First-principles data

HSE06 + SOC run on AuBiSeS (R3m), CB electrons finished: Seebeck coefficient at 600 K (doping 1e+18 per cm³) = -446 μV/K, Seebeck coefficient at 600 K (doping 1e+19 per cm³) = -259 μV/K, Seebeck coefficient at 600 K (doping 1e+20 per cm³) = -105 μV/K